Q: What does r2SCAN give for an iron dopant on a cadmium site (FeCd) in chalcopyrite CdSnAs2 (1 in 8)?
A: The cell parameter a is 6.119 angstrom, the length of lattice vector c is 11.94 angstrom, the mean dopant–neighbour distance over the 4 closest atoms is 2.476 angstrom and the ΔV_atom/V_atom is -1.585 %.

Q: What does PBEsol give for the (11-20) facet of CoCu3Al6 (P3m1) (8.1 Å film)?
A: The specific surface energy is 1.50 J/m².

Q: What does PBEsol give for La2Mn3ZnGe4 (P-4m2)?
A: The cell parameter a is 4.079 angstrom and the length of lattice vector c is 10.81 angstrom.

Q: What does SOGGA give for a tellurium dopant on a phosphorus site (TeP) (4-fold site) in LaRh2P2 (Fmmm) (1 in 12)?
A: The DOS near EF (about ±0.4 eV) is 0.444 states/eV per atom.

Task: estimate the HSE06 result for Y3PSe2 (P-3m1).
Answer: DOS near EF (about ±0.2 eV) 0.332 states/eV per atom

Q: What does rev-vdW-DF2 give for InSb3Se2Te4 (Pm)?
A: The formation energy is -0.19 eV per atom.

Q: What does HSE06 give for the (10-10) facet of AgAl5 (P-3m1) (7.4 Å film)?
A: The workfunction is 4.33 eV.

Q: What does PBEsol give for Co substituting for Rh (5-fold site) in La2MnRh3Sb4 (C222) (1 in 9)?
A: The DOS near EF (about ±0.4 eV) is 0.589 states/eV per atom, the spin polarization near the Fermi level is -3.95 %, the net spin magnetization integrated over the cell is 10.38 μB and the largest single-site spin moment (m_max) is 3.429 μB.

Task: estimate the r2SCAN result for Sc substituting for Zr in Zr2Pd9Ge (P4/mmm) (1 in 4) (remark: doubtful: the average over energy may be far from the value at the Fermi level itself, and can even change the other way).
Answer: DOS near EF (about ±0.4 eV) 0.220 states/eV per atom

Task: estimate the r2SCAN+rVV10 result for a germanium dopant on a silicon site (GeSi) in CaMnRuSi2 (I-4m2) (1 in 10).
Answer: DOS near EF (about ±0.4 eV) 0.450 states/eV per atom, spin polarization near the Fermi level -13.56 %, net spin magnetization integrated over the cell 13.91 μB and largest single-site spin moment (m_max) 3.226 μB

Task: estimate the PBEsol result for a (100) film of PdCu8 (about 12 Å thick ({110} on the underlying cubic axes), with Au for the outermost Cu).
Answer: DOS near EF (about ±0.2 eV) 0.291 states/eV per atom

Q: What does r2SCAN give for Cu3AsSe4 (I-42m)?
A: The DOS near EF (about ±0.4 eV) is 0.344 states/eV per atom.

Task: estimate the r2SCAN+SOC result for the (101) facet of TaNb4Si3 (I4/mcm) (9.0 Å film).
Answer: DOS near EF (about ±0.2 eV) 0.559 states/eV per atom

Task: estimate the LDA result for a phosphorus dopant on a tellurium site (PTe) (site 4 of 4) in Ge8SSe3Te4 (Pm) (1 in 8).
Answer: calculated largest gap near EF 0.365 eV and calculated gap between the highest occupied and lowest unoccupied levels 0.000 eV

Q: What does PBEsol give for the (100) facet of La2Pd2In (P4/mbm) (7.8 Å film)?
A: The calculated band-gap energy is 0.00 eV.

Task: estimate the N12 result for MoI3 (Pmmn).
Answer: calculated largest gap near EF 0.817 eV and calculated gap between the highest occupied and lowest unoccupied levels 0.817 eV